Simulation summary

clean Cu(100) surface, O atom (in CO; bonded to C) of reacted W(CO)6 (split into C5O5W (on Cu) and CO (on Cu)), areal coverage of 0.99 per square nanometer by r2SCAN ΔSCF on r2SCAN+rVV10 geometries (remark: its lab check passed, but had no case like this; other products may be lower) -> O 1s binding energy (referenced to the Fermi level, calibrated to one measured line) 530.76 eV
bare hexagonal La2O3(0001), surface O atom (bonded to 4 La; 0.9 Å below the adsorbate-free surface's top heavy atom) beside reacted SiCl4 (split into Cl3Si (on La and O) and Cl (on La)), coverage 0.83 per nm² by PBEsol ΔSCF on r2SCAN+rVV10 geometries (remark: its lab check passed, but had no case like this; other products may be lower; a little less sure, as it converged slowly) -> binding energy E_b of the oxygen 1s level with respect to the vacuum level of the surface without adsorbates (calibrated to one measured line) 533.21 eV
unfunctionalized (10-10) face of ZnO in the wurtzite structure, surface O atom (bonded to Zn, and to Si of the adsorbate; 0.6 Å above the adsorbate-free surface's top heavy atom) beside the adsorbed product of the step SiCl3* → SiCl2* + Cl* (earlier: Si2Cl6 dissociates at its bond to SiCl3; SiCl3 = trichlorosilyl), areal coverage of 0.75 per square nanometer by r2SCAN ΔSCF on r2SCAN+rVV10 geometries (remark: its lab check passed, but had no case like this; the product may have lower forms) -> binding energy E_b of the oxygen 1s level with respect to the vacuum level of the surface without adsorbates (calibrated to one measured line) 535.93 eV, O 1s chemical shift referenced to the substrate's own O 1s line 0.46 eV, initial-state contribution to the O 1s core-level shift relative to the substrate peak -0.22 eV, final-state component of the O 1s CLS (referenced to the substrate line) 0.68 eV
α-quartz SiO2(0001) with 9.7 geminal silanols per nm², O atom (in a molecule with no bond to the surface; bonded to H and C; accepting an H bond from O, donating an H bond to O) of intact adsorbed iPrOH, coverage 0.70 per nm² by HSE06 ΔSCF on r2SCAN+rVV10 geometries (remark: its lab check passed, but had no case like this) -> binding energy E_b of the oxygen 1s level with respect to the vacuum level of the surface without adsorbates (calibrated to one measured line) 538.21 eV, O 1s chemical shift referenced to the substrate's own O 1s line 0.23 eV
hydroxyl-covered monoclinic ZrO2(-111) with a bridging OH density of 4.5 × 10¹⁴ cm⁻², surface O atom (bonded to H and Zr; accepting an H bond from S; 0.4 Å above the adsorbate-free surface's top heavy atom) beside intact adsorbed BuSH, areal coverage of 0.75 per square nanometer by HSE06 ΔSCF on r2SCAN+rVV10 geometries (remark: its lab check passed, but had no case like this; at best metastable, as a reacted form is lower; a bond of the surface opens) -> binding energy E_b of the oxygen 1s level with respect to the vacuum level of the surface without adsorbates (calibrated to one measured line) 535.56 eV, O 1s chemical shift referenced to the substrate's own O 1s line 0.93 eV
clean Al(111) surface, O atom (bonded to C and Si; O-C 1.47 Å, O-Si 1.66 Å) of intact adsorbed Si(OEt)4, areal coverage of 0.91 per square nanometer by PBEsol ΔSCF on r2SCAN+rVV10 geometries (remark: its lab check passed, but had no case like this; the hole is probably overscreened in this small cell) -> O 1s binding energy (referenced to the Fermi level, calibrated to one measured line) 533.57 eV
(0001)-oriented β-Si3N4 with 6.0 F per nm² and 6.0 NH per nm², O atom (bonded to N and Si of the surface) of adsorbed atomic O, areal coverage of 0.67 per square nanometer by HSE06 ΔSCF on r2SCAN+rVV10 geometries (remark: its lab check passed, but had no case like this; a bond of the surface opens) -> binding energy E_b of the oxygen 1s level with respect to the vacuum level of the surface without adsorbates (calibrated to one measured line) 537.83 eV
a-Al2O3 with Pt(111) top and bottom electrodes, O atom (bonded to 2 Al at 1.66 to 1.70 Å with an angle of 145°; 4.0 Å into the amorphous Al2O3 from the electrode's outer plane) in a stack by PBEsol ΔSCF on r2SCAN geometries (remark: atoms' shifts narrowly missed their lab check; one small model of the interface; the oxide's binding energies are probably too high) -> O 1s BE (vs. E_F, calibrated to one measured line) 529.75 eV